{"compound": "amorphous SiO₂ slab bearing 4.1 OH per square nanometer of surface", "system": "band of the O-C stretch of CH3 bonded to O (mixed with the bend of OH bonded to Si; the highest in wavenumber of 3 such; one mode per cell) at the reacting site before the step O-H* + O-Hf(OMe)3* → (O)2Hf(OMe)2* + MeOH (earlier: Hf(OMe)4 monomer binds at O-H and loses OMe as MeOH), cell area 1.5 nm²", "method": "r2SCAN+rVV10", "remark": "not checked against measurements; one small patch, and a learned potential made the glass", "infrared intensity per cell for polarization perpendicular to the surface [km/mol]": 30}